CrPaS4 in C2/c
functional: r²SCAN shifted to the HSE06 gap
refractive index at 589 nm (along c): 2.88
refractive index at 589 nm (perpendicular to the bc plane): 3.28
refractive index at 589 nm (along b): 3.29

Nb₃Mg₂Bi₃O₁₄ in R-3m
functional: r²SCAN shifted to the HSE06 gap
refractive index at 589 nm (across c): 2.46
refractive index at 589 nm (along c): 2.64

K3FeO4 in Pnma
functional: r²SCAN+U shifted to the HSE06 gap
refractive index at 589 nm (along a): 1.89
refractive index at 589 nm (along b): 2.44
refractive index at 589 nm (along c): 1.93

SnMgAg₂Se₄ in I-42m
functional: r²SCAN+rVV10 shifted to the HSE06 gap
refractive index at 589 nm (across c): 2.76
refractive index at 589 nm (along c): 3.04

MnCsSe₂ in Immm
functional: r²SCAN+rVV10 shifted to the HSE06 gap
refractive index at 589 nm (along a): 2.00
refractive index at 589 nm (along b): 1.52
refractive index at 589 nm (along c): 2.23

BaSeCl in Immm
functional: r²SCAN+rVV10 shifted to the HSE06 gap
refractive index at 589 nm (along a): 1.97
refractive index at 589 nm (along b): 2.20
refractive index at 589 nm (along c): 1.95

PbHg2Cl6 in P-1
functional: r²SCAN+rVV10 shifted to the HSE06 gap
refractive index at 589 nm (at 22° from b): 1.95
refractive index at 589 nm (at 35° from c): 2.04
refractive index at 589 nm (at 45° from a): 2.17

Ca₄AsSe₂I in P2/m
functional: r²SCAN+rVV10 shifted to the HSE06 gap
refractive index at 589 nm (along b): 2.58
refractive index at 589 nm (at 52° from a): 2.60
refractive index at 589 nm (at 34° from c): 2.77

HgEuBr₂ in R-3m
functional: r²SCAN+rVV10 shifted to the HSE06 gap
refractive index at 589 nm (across c): 1.96
refractive index at 589 nm (along c): 1.88

CrRb₂Br₄Cl₂ in Cmme
functional: r²SCAN+U+rVV10 shifted to the HSE06 gap
refractive index at 589 nm (along a): 1.63
refractive index at 589 nm (along b): 1.94
refractive index at 589 nm (along c): 1.71

Bi₁₁O₂₀P in P1
functional: r²SCAN shifted to the HSE06 gap
refractive index at 589 nm (at 47° from b): 2.30
refractive index at 589 nm (at 51° from c): 2.35
refractive index at 589 nm (at 43° from a): 2.43

PaAcCa₂P₄ in P2/m
functional: r²SCAN+rVV10 shifted to the HSE06 gap
refractive index at 589 nm (nearly perpendicular to the bc plane): 2.96
refractive index at 589 nm (along b): 3.54
refractive index at 589 nm (at 4° from c): 3.89

bismuth(III) oxide in Pbcn
functional: r²SCAN+rVV10 shifted to the HSE06 gap
refractive index at 589 nm (along a): 2.35
refractive index at 589 nm (along b): 2.51
refractive index at 589 nm (along c): 2.51
lab value: Bi2O3 (monoclinic, P21/c): refractive index = 2.45 (at 589 nm, only one index listed); Bi2O3 (α (bismite), P21/c): refractive index = 2.42 (at 589 nm)

CrAc₂O₆ in C2/c
functional: r²SCAN shifted to the HSE06 gap
refractive index at 589 nm (along c): 2.21
refractive index at 589 nm (along b): 2.23
refractive index at 589 nm (perpendicular to the bc plane): 2.26

HfHTeCl in R3m
functional: r²SCAN+rVV10 shifted to the HSE06 gap
refractive index at 589 nm (across c): 3.49
refractive index at 589 nm (along c): 2.79

NpPaK₂N₄ in P2/m
functional: r²SCAN shifted to the HSE06 gap
refractive index at 589 nm (nearly perpendicular to the ab plane): 2.13
refractive index at 589 nm (at 9° from a): 2.79
refractive index at 589 nm (along b): 2.79

YBiTe3 in P21/m
functional: r²SCAN+rVV10 shifted to the HSE06 gap
refractive index at 589 nm (at 21° from a): 4.31
refractive index at 589 nm (at 33° from c): 4.90
refractive index at 589 nm (along b): 4.89

BiAgO₂ in P6₃/mmc
functional: r²SCAN shifted to the HSE06 gap
refractive index at 589 nm (across c): 2.63
refractive index at 589 nm (along c): 2.37

SnMnLi₂S₄ in Pna2₁
functional: r²SCAN shifted to the HSE06 gap
refractive index at 589 nm (along a): 2.26
refractive index at 589 nm (along b): 2.22
refractive index at 589 nm (along c): 2.25

TlVW2O8 in P-3m1
functional: r²SCAN+U shifted to the HSE06 gap
refractive index at 589 nm (across c): 1.94
refractive index at 589 nm (along c): 1.96

Pr₂O₂BrCl in P4mm
functional: r²SCAN shifted to the HSE06 gap
refractive index at 589 nm (across c): 2.08
refractive index at 589 nm (along c): 2.03

Fe₂KCsBr₈ in P-1
functional: r²SCAN+U+rVV10 shifted to the HSE06 gap
refractive index at 589 nm (at 33° from b): 1.89
refractive index at 589 nm (at 51° from a): 1.91
refractive index at 589 nm (at 27° from c): 1.93

TiLuO₃ perovskite
functional: r²SCAN+U shifted to the HSE06 gap
refractive index at 589 nm (along a): 2.50
refractive index at 589 nm (along b): 2.26
refractive index at 589 nm (along c): 2.49

In₃PtK₃O₈ in R-3m
functional: r²SCAN shifted to the HSE06 gap
refractive index at 589 nm (across c): 2.04
refractive index at 589 nm (along c): 1.87

Au₂CeK₂Se₄ in C2/m
functional: r²SCAN+rVV10 shifted to the HSE06 gap
refractive index at 589 nm (perpendicular to the ab plane): 2.89
refractive index at 589 nm (along b): 3.25
refractive index at 589 nm (along a): 3.44

1T-ZrS2 in P-3m1
functional: r²SCAN+rVV10 shifted to the HSE06 gap
refractive index at 589 nm (across c): 3.47
refractive index at 589 nm (along c): 2.93
lab value: refractive index = 3.14 (in the basal plane), refractive index = 1.74 (along c)

C7H8O5 in C2/c
functional: r²SCAN+rVV10 shifted to the HSE06 gap
refractive index at 589 nm (at 31° from c): 1.54
refractive index at 589 nm (at 50° from a): 1.67
refractive index at 589 nm (along b): 1.69

Pa₂I₈Cl in C2/m
functional: r²SCAN+rVV10 shifted to the HSE06 gap
refractive index at 589 nm (nearly perpendicular to the ab plane): 2.00
refractive index at 589 nm (at 8° from a): 2.34
refractive index at 589 nm (along b): 2.56

NaAtO₂F₂ in Cmcm
functional: r²SCAN shifted to the HSE06 gap + spin-orbit coupling
refractive index at 589 nm (along a): 1.74
refractive index at 589 nm (along b): 1.74
refractive index at 589 nm (along c): 2.06

CrLi₂KH₆ in Pnnm
functional: r²SCAN shifted to the HSE06 gap
refractive index at 589 nm (along a): 1.97
refractive index at 589 nm (along b): 1.90
refractive index at 589 nm (along c): 1.87

C₃H₇O₅P in P2₁/c
functional: r²SCAN+rVV10 shifted to the HSE06 gap
refractive index at 589 nm (at 10° from c): 1.55
refractive index at 589 nm (along b): 1.56
refractive index at 589 nm (at 24° from a): 1.62

C₁₉H₁₆N₂O₂S in P-1
functional: r²SCAN+rVV10 shifted to the HSE06 gap
refractive index at 589 nm (at 26° from a): 1.57
refractive index at 589 nm (at 33° from b): 2.09
refractive index at 589 nm (at 20° from c): 2.28